Within r²SCAN+rVV10, SiH2I2 adsorbed on amorphous Al2O3 with 7.2 OH per nm² (coverage 0.90 per nm², intact) (remark: partly dissociated, with a bond stretched by over 18%; one small patch, and a learned potential made the glass; the surface is metastable, as it has a lower form; a bond of the surface opens) is found to have a net QTAIM charge of the adsorbate of 0.10 e and an adsorption-induced vacuum level shift of 0.54 eV. Within optB88-vdW//r²SCAN+rVV10, trihydrido(trimethylamine)aluminium adsorbed on amorphous SiO2 with a methylated surface, used as a model of SiOCH, having 2.8 Si-CH3 and 1.4 OH per square nanometer (1.45 nm² of surface per supercell) (remark: not checked against measurements; one patch of a glass that a learned potential made; the slab may have a lower form) is found to have a molecular adsorption energy (negative if bound) of -0.95 eV.